Computed values

Calculations on In4SbAsP2 (P-42m) with r²SCAN (remark: doubtful: it includes the strain energy of another functional's geometry) yield an energy relative to the composition-weighted average of In4Sb3As and In4AsP3 in their P-43m forms of 31.33 meV atom⁻¹.